{"compound": "orthorhombic indium monosulfide", "space_group": "No. 58", "system": "-3% isotropic strain within the (010) plane", "method": "DFT (PBEsol)", "remark": "doubtful: it relaxed to a cell whose proportions differ from the given one's by over 8%", "total (electronic + ionic) dielectric constant": 22.2}
{"compound": "Tl2MnSnS4", "space_group": "I-42m", "method": "DFT (PBEsol)", "mean atomic volume [A^3/atom]": 23.9}
{"compound": "IrNi4Zn5", "space_group": "P4/mmm", "method": "HSE06 hybrid DFT", "remark": "doubtful: it includes the strain energy of another functional's geometry", "formation enthalpy [eV/atom]": -0.25}
{"compound": "trigonal Ga3AlN2P2", "space_group": "No. 156", "method": "DFT (PBEsol)", "Debye temperature ΘD from the average sound velocity [K]": 467.2}